First-principles data

Formula & System & Theory & Remark & Result \\
\hline
clean Ru(0001) surface & Si atom (bonded to 2 H and 2 N) of intact adsorbed SiH2(NEt2)2, at a coverage of 0.63/nm² & r²SCAN ΔSCF on r²SCAN+rVV10 geometries & its lab check passed, but had no case like this; at best metastable, as a reacted form is lower; a charge-transfer final state, so the main line may lie higher & EB(Si 2p3/2) (EF = 0, calibrated to one experimental line) 101.14 eV \\
clean β-Si3N4(0001) surface & Si atom (bonded to 3 H and Si; 2.5 Å above the adsorbate-free surface's top heavy atom) of intact adsorbed Si2H6, at a coverage of 0.67/nm² & r²SCAN ΔSCF on r²SCAN+rVV10 geometries & its lab check passed, but had no case like this; the surface is metastable, as it has a lower form; at best metastable, as a reacted form is lower & Si 2p3/2 binding energy (referenced to the vacuum level of the adsorbate-free surface, calibrated to one measured line) 106.05 eV; Si 2p3/2 binding energy shift relative to the substrate peak -0.76 eV; initial-state contribution to the Si 2p3/2 core-level shift relative to the substrate peak -0.96 eV; screening component of the substrate-referenced silicon 2p3/2 binding-energy shift 0.20 eV \\